Simulation summary

At the r²SCAN molecular dynamics level, the recoil ejection of Ge from the surface of bare Ge(111), with adatoms and rest atoms (2×2) (kick along the outward normal to the Ge atom, which has 3 Ge-Ge bonds to the surface and lies 0.73 Å below the highest atom, 1.66 nm² cell at 0 K) (remark: not checked against measurements) shows an estimated residual outward kinetic energy of Ge after escape, for a recoil energy of 6.187 eV of 0.29 eV and an estimated residual outward kinetic energy of Ge after escape, for a recoil energy of 7.794 eV of 2.00 eV.